Formula; Space group; Method; Result; measured
SiTe2; P2_1/c; HSE06; calculated E_g^dir 1.75 eV; -
Hf4Lu2SrS12; P-31m; r2SCAN; calculated E_g^dir 2.50 eV; -
InGaAs2; Pmc21; HSE06; "calculated E_g^dir 0.75 eV; calculated fundamental gap including spin–orbit effects 0.66 eV"; Ga0.5In0.5As (alloy, F-43m): band gap 0.75 eV, band gap 0.72 eV (polycrystal, 300 K, direct, n = 5e16 to 2.5e18 cm-3, photoconductivity)
Ce2ZnZr5N10; Cm; r2SCAN; calculated E_g^dir 0.72 eV; -
NaZn3GaTeSe4; P212121; HSE06; calculated E_g^dir 2.24 eV; -
Sr3P2H4; R-3m; HSE06; "calculated E_g^dir 2.53 eV; calculated fundamental gap including spin–orbit effects 2.07 eV"; -
Be2PoTe; Pna2_1; HSE06; calculated E_g^dir 2.68 eV; -
CdS2; P-42_1m; HSE06; "calculated E_g^dir 2.64 eV; calculated fundamental gap including spin–orbit effects 2.27 eV"; -